Calculated properties

Compound & System & Theory & Remark & Stable charge state at the a-InGaZnO4 VBM [e] & q at EF = E_CBM of amorphous InGaZnO4 [e] \\
\hline
N_O near the a-SiO2/a-InGaZnO4 interface & 6.5 Å deep in the a-InGaZnO4 layer measured from interface 1, bonded to 1 Ga, 1 In and 1 Zn & DFT-r2SCAN & one site in one model; shallow levels aren't counted; includes a wider rearrangement of the stack; a lower state of another sort isn't counted; a more oxidized form may be more stable & 5 & -1 \\